r2SCAN predicts that Sn7SSe3Te3 (Cm) (on the lattice of Pb7SSe3Te3) has a mean distance to the nearest neighbour of 2.834 Å and a mean distance from the Sn site to its 6 nearest neighbours of 3.170 Å.